We ran HSE06-D3(BJ)//r2SCAN+rVV10 on the reaction Ga* + 3 F* + N2H4(g) → Ga vacancy + GaF3(N2H4)(g) at a top Ga atom (originally bonded to 3 F and 2 O) on F-terminated β-Ga2O3(010) (11.6 F/nm²) (simulation cell with a 1.37 nm² cross-section parallel to the surface) (remark: not checked against measurements; the surface is metastable, as it has a lower form) and found that its net reaction energy per atom removed is 2.67 eV. When the etch reaction NiO(s) + 2 HCl(g) + 2 NMe3(g) → NiCl2(NMe3)2(g) + H2O(g) of bulk NiO in Fm-3m is calculated with HSE06-D3(BJ)//r2SCAN+rVV10 (remark: only r2SCAN+rVV10 has a lab check's verdict), the net reaction energy per atom removed is -1.63 eV. We ran rev-vdW-DF2//r2SCAN+rVV10 on the etch reaction MgO(s) + 2 HCl(g) + NH3(g) → MgCl2(NH3)(g) + H2O(g) of bulk solid phase of MgO in Fm-3m (remark: only r2SCAN+rVV10 has a lab check's verdict) and found that its net reaction energy per atom removed is 0.10 eV. When the reaction Hf* + 4 F* + 3 HBr(g) → Hf vacancy + HfFBr3(g) + 3 HF(g) at a top Hf atom (originally bonded to 6 F) on amorphous HfOF2 (1.39 nm² cell) is calculated with rev-vdW-DF2//r2SCAN+rVV10 (remark: r2SCAN+rVV10 missed its lab check on which materials etch; one site of one small amorphous model), the net reaction energy per atom removed is 2.91 eV. We ran r2SCAN+rVV10 on the reaction Al* + 3 F* + 3 SiH4(g) → Al vacancy + AlH3(g) + 3 SiH3F(g) at a top Al atom (originally bonded to 3 O and 3 F) on fluorinated α-Al2O3 (0001) surface with an F coverage of 15.3 nm⁻² (simulation cell with a 1.37 nm² cross-section parallel to the surface) (remark: this method missed its lab check on which materials etch) and found that its net reaction energy per atom removed is 6.73 eV. When the reaction Zr* + 4 F* + HCOOH(g) → Zr vacancy + ZrF3(HCOO)(g) + HF(g) at a top Zr atom (originally bonded to 6 F) on β-phase ZrF4(100) (simulation cell with a 1.54 nm² cross-section parallel to the surface) is calculated with rev-vdW-DF2//r2SCAN+rVV10 (remark: r2SCAN+rVV10 missed its lab check on which materials etch), the net reaction energy per atom removed is 2.85 eV. We ran HSE06-D3(BJ)//r2SCAN+rVV10 on the etch reaction LaF3(s) + 3 HBr(g) → LaBr3(g) + 3 HF(g) of bulk LaF3 in P-3c1 (remark: only r2SCAN+rVV10 has a lab check's verdict) and found that its net reaction energy per atom removed is 4.13 eV. We ran rev-vdW-DF2//r2SCAN+rVV10 on the reaction Hf* + 4 F* + CH4(g) → HfF3(CH3)(g) + HF(g) at the added Hf atom (originally bonded to 6 F) on HfF4(100) with one added HfF4 unit (1.52 nm² cell) (remark: r2SCAN+rVV10 missed its lab check on which materials etch) and found that its net reaction energy per atom removed is 3.59 eV. When the reaction In* + 3 F* + 3 SiCl4(g) → In vacancy + InCl3(g) + 3 SiFCl3(g) at a top In atom (originally bonded to 6 F) on InF3(01-12) surface (simulation cell with a 1.17 nm² cross-section parallel to the surface) is calculated with RPBE//r2SCAN+rVV10 (remark: r2SCAN+rVV10 missed its lab check on which materials etch), the net reaction energy per atom removed is 0.27 eV. We ran rev-vdW-DF2//r2SCAN+rVV10 on the reaction Zn* + 2 F* + 2 pyridine(g) → Zn vacancy + ZnF2(py)2(g) (py = pyridine) at a top Zn atom (originally bonded to 5 F) on ZnF2(110) surface (simulation cell with a 1.65 nm² cross-section parallel to the surface) (remark: not checked against measurements) and found that its net reaction energy per atom removed is 1.22 eV. When the reaction Al* + 3 F* + 2 SiBr4(g) → Al vacancy + AlFBr2(g) + 2 SiFBr3(g) at a top Al atom (originally bonded to 5 F) on α-AlF3(01-12) at its fivefold site (1.92 nm² cell) is calculated with HSE06-D3(BJ)//r2SCAN+rVV10 (remark: r2SCAN+rVV10 missed its lab check on which materials etch), the net reaction energy per atom removed is 4.69 eV. When the reaction In* + 3 F* + Si(CH3)3(OCH3)(g) → In vacancy + InF2(OCH3)(g) + SiF(CH3)3(g) at a top In atom (originally bonded to 3 O and 3 F) on fluorinated bixbyite In2O3(111), with 3.4 F per nm² (1.78 nm² cell) is calculated with ωB97M-V//r2SCAN+rVV10 (remark: r2SCAN+rVV10 missed its lab check on which materials etch), the net reaction energy per atom removed is 6.47 eV. We ran RPBE//r2SCAN+rVV10 on the etch reaction NiCl2(s) + pyridine(g) → NiCl2(py)(g) (py = pyridine) of bulk NiCl2 in R-3m (remark: only r2SCAN+rVV10 has a lab check's verdict) and found that its net reaction energy per atom removed is 0.01 eV. When the reaction Hf* + 4 Cl* + 3 Hacac(g) → Hf vacancy + HfCl(acac)3(g) + 3 HCl(g) at a top Hf atom (originally bonded to 4 O and 3 Cl) on chlorinated monoclinic HfO2(-111), with 9.2 Cl per nm² (1.31 nm² cell) is calculated with rev-vdW-DF2//r2SCAN+rVV10 (remark: r2SCAN+rVV10 missed its lab check on which materials etch; includes the strain of a crowded layer; may include a rearrangement of the surface), the net reaction energy per atom removed is 0.14 eV. We ran ωB97M-V//r2SCAN+rVV10 on the reaction Zn* + 2 Cl* + CH3CN(g) → Zn vacancy + ZnCl2(CH3CN)(g) at a top Zn atom (originally bonded to 4 Cl) on (100) surface of δ-ZnCl2 (simulation cell with a 1.82 nm² cross-section parallel to the surface) (remark: not checked against measurements) and found that its net reaction energy per atom removed is 1.89 eV. We ran HSE06-D3(BJ)//r2SCAN+rVV10 on the reaction Y* + 3 F* + Sn(acac)2(g) → Y vacancy + YF2(acac)(g) + SnF(acac)(g) at a top Y atom (originally bonded to 3 O and 3 F) on fluorinated bixbyite Y2O3(111), with 3.1 F per nm² (1.94 nm² cell) (remark: r2SCAN+rVV10 missed its lab check on which materials etch) and found that its net reaction energy per atom removed is 7.46 eV. We ran RPBE//r2SCAN+rVV10 on the etch reaction ScF3(s) + 2 CH3OH(g) → ScF(OCH3)2(g) + 2 HF(g) of bulk ScF3 in Pm-3m (remark: only r2SCAN+rVV10 has a lab check's verdict) and found that its net reaction energy per atom removed is 3.58 eV. We ran rev-vdW-DF2//r2SCAN+rVV10 on the etch reaction ZrF4(s) + 3 H2(g) → ZrH3F(g) + 3 HF(g) of bulk solid phase of ZrF4 in C2/c (remark: only r2SCAN+rVV10 has a lab check's verdict) and found that its net reaction energy per atom removed is 8.89 eV. We ran ωB97M-V//r2SCAN+rVV10 on the etch reaction MgF2(s) + H2(g) → MgHF(g) + HF(g) of bulk MgF2 in P42/mnm (remark: only r2SCAN+rVV10 has a lab check's verdict) and found that its net reaction energy per atom removed is 5.73 eV. We ran HSE06-D3(BJ)//r2SCAN+rVV10 on the etch reaction LiF(s) + CH3OH(g) → Li(OCH3)(g) + HF(g) of bulk solid phase of LiF in Fm-3m (remark: only r2SCAN+rVV10 has a lab check's verdict) and found that its net reaction energy per atom removed is 3.82 eV. We ran RPBE//r2SCAN+rVV10 on the etch reaction CoCl2(s) + CH3OH(g) → CoCl(OCH3)(g) + HCl(g) of bulk solid phase of CoCl2 in R-3m (remark: only r2SCAN+rVV10 has a lab check's verdict) and found that its net reaction energy per atom removed is 1.37 eV. When the reaction Al* + 3 F* + pyridine(g) → Al vacancy + AlF3(py)(g) (py = pyridine) at a top Al atom (originally bonded to 4 F and 2 O) on AlOF in the amorphous phase (reconstructed surface, 1.39 nm² cell) is calculated with rev-vdW-DF2//r2SCAN+rVV10 (remark: not checked against measurements; one site of one small amorphous model), the net reaction energy per atom removed is 2.83 eV. When the etch reaction ZnO(s) + 2 HCl(g) + 2 CH3CN(g) → ZnCl2(CH3CN)2(g) + H2O(g) of bulk solid phase of ZnO in P63mc is calculated with r2SCAN+rVV10, the net reaction energy per atom removed is -1.12 eV. When the reaction Ga* + 3 F* + 3 HCl(g) → Ga vacancy + GaCl3(g) + 3 HF(g) at a top Ga atom (originally bonded to 5 F) on fivefold site on the (01-12) surface of GaF3 (simulation cell with a 2.01 nm² cross-section parallel to the surface) is calculated with ωB97M-V//r2SCAN+rVV10 (remark: r2SCAN+rVV10 missed its lab check on which materials etch), the net reaction energy per atom removed is 3.36 eV.